Computed values

According to PBE, CoCu<sub>6</sub>Pt [P-6m2] has a cell volume per atom of 12.4 Å³ per atom.